Computed values

Experimentally, bulk BiCsS2 (β, CsSbS2 type, P21/c) has a band gap of 1.43 eV. We ran HSE12s on the (0 0 1) β-BiCsS2 surface (10.8 Å thick layer) and found that its calculated energy gap is 2.58 eV.
Experiment gives BaTiO3 (perovskite) a band gap of 3.2 eV (approximate, undoped). When rhombohedral BTO is calculated with DFT-HSE06, the calculated largest energy gap near the Fermi level is 3.794 eV and the calculated HOMO-LUMO energy gap ΔE_HL is 3.794 eV.
When the (1 0 1) AgLaOSe surface (P4/nmm, tetragonal) (11.2 Å thick layer) is calculated with DFT (LDA) (remark: doubtful: it includes the strain energy of another functional's geometry), the surface energy γ is 0.88 J/m^2.
When the (10-10) surface of Y2Pt4InGa (P-3m1) (11.5 Å film) is calculated with DFT-r2SCAN, the average nearest-neighbor distance is 2.683 angstrom, the extent of the slab's atomic coordinates along the surface normal is 10.08 angstrom and the shortest interatomic distance d_min is 2.544 angstrom.
We ran MGGAC on InCdRbBr6 (P312, trigonal) and found that its m_e* is 0.81 m_0.
We ran HSE12s on HC2N3 (Cmc2_1, orthorhombic) and found that its calculated energy gap is 6.44 eV.
We ran DFT-r2SCAN on AlGa2AgSc4 (R-3m, rhombohedral) and found that its N(E) within ~0.4 eV of E_F is 0.660 states/eV per atom.
We ran DFT-r2SCAN on the In(Al)⁰ defect in Al2InSc3N6 (P-3m1, trigonal) (48-atom supercell, referenced to the pure elements) and found that its defect formation enthalpy ΔH_f is 3.36 eV.
When a thin film exposing the (010) face of NiCo2AgF8 (thickness ≈ 10 Å, indices referred to the ordered cell, Br substituted for the outermost F) is calculated with DFT-r2SCAN, the net magnetic moment μ is 0.73 μB/atom.
When the (10-10) Ni2TiSi6 surface (P-3m1, trigonal) (12.8 Å thick layer) is calculated with TM, the work function φ is 4.83 eV.
We ran DFT-r2SCAN on the (11-20) Ga5NP3As surface (R3m, rhombohedral) (5.6 Å thick layer) and found that its E_vac − E_CBM is 4.69 eV.
When the Ga(i)⁰ defect in Ga8ZnNi6 (R-3, rhombohedral) (30-atom host supercell) is calculated with DFT-PBEsol, the N(E) within ~0.4 eV of E_F is 0.282 states/eV per atom.
When the K(i)⁰ defect in TiKPSe5 (P-1, triclinic) (32-atom supercell, referenced to the pure elements) is calculated with MACE-MPA-0 (machine-learned potential), the defect formation enthalpy ΔH_f is -1.65 eV.
When BaSe2O5 (C2/c) is calculated with rVV10, the ΔE_f is -1.56 eV/atom.
We ran DFT-r2SCAN on the Sb(Se) defect (site 3 of 5) in Hg2Cd3Se5 (Cm, monoclinic) (sublattice concentration 1/15) and found that its energy of substitution is 2.17 eV.
We ran DFT-PBEsol on the Va(Ru)⁰ defect (4-fold site) in Ru7Lu4Ge6 (Im-3m, cubic) (34-atom host supercell) and found that its N(E) within ~0.4 eV of E_F is 0.752 states/eV per atom.